Computed values

| Formula | Space group | Case | Functional | Remark | Result |
|---|---|---|---|---|---|
| Zr3PdHg4 | I4/mmm | - | r²SCAN | doubtful: the cell and its end members may not have kept one structure | mixing enthalpy with respect to P4/mmm ZrHg and P4/mmm PdHg 48.68 meV/atom |
| In5Ga2P5As2 | Cm, No. 8 | - | DFT-LDA | - | calculated ε(lowest unoccupied) − ε(highest occupied) 0.071 eV |
| ScBi2InO6 | R3, No. 146 | Cd_{Sc}, 25% Cd doping | BLYP | - | net spin magnetic moment per cell 0.998 Bohr magnetons; maximum local spin moment 0.151 Bohr magnetons |
| MgAg2Sn | P4/mmm, No. 123 | C_{i}^{0}, 32-site supercell, all Δμ = 0 relative to the elemental phases | GGA-PBEsol | - | defect formation energy 3.46 eV |
| Ge7Si | Pm, No. 6 | - | r²SCAN | - | unit cell dimension a 6.561 Å; b 3.976 Å; lattice parameter c 6.873 Å |
| V8Rh | I4/mmm | - | GGA-PBEsol | - | electronic DOS in a window of about ±0.4 eV centered on the Fermi energy 1.124 states/eV per atom |
| alpha-MgCl2 | R-3m, No. 166 | - | r2SCAN+D3(BJ) | - | harmonic mean of the directional hole effective masses 1.272 m_0 |
| Na2ThF6 | P-31m, No. 162 | - | r²SCAN | - | formation enthalpy -3.77 eV/atom |
| KSnFI2 | P21/m, No. 11 | - | r2SCAN+D3(BJ) | - | calculated band gap 2.96 eV |
| ScIn3GaN5 | R3m, No. 160 | V_{N}^{0} (next to 3 In and 1 Sc), supercell of 30 atoms | GGA-PBEsol | doubtful: the moment doesn't fit the electron count, so bands are partly filled on this k-mesh | net spin magnetic moment per cell 0.875 Bohr magnetons; maximum local spin moment 0.078 Bohr magnetons |
| Y4ScAg5(110) surface | P4/mmm, No. 123 | 5.0 Å thick | r²SCAN | - | electronic DOS in a window of about ±0.2 eV centered on the Fermi energy 1.051 states/eV per atom |
| TiV2Mo | - | (110)-oriented slab, ca. 9 Å thick, outermost titanium exchanged for zirconium | r²SCAN | - | work function 4.24 eV |